First-principles data

* monoclinic magnesium nickel oxide Mg2Ni3O8 [C2/m], Fe substitutional on Ni: r2SCAN, against HSE06's band edges donor depth below E_c 1.23 eV, energy separation between the deepest defect level and the nearest band edge 1.23 eV, defect-related photoluminescence (PL) peak energy 1.21 eV, classical capture barrier 2.10 eV
* orthorhombic calcium tin nitride Ca7SnN6 [Ibam]: r²SCAN shear modulus of elasticity 48 GPa, Young's modulus (Y) 121 GPa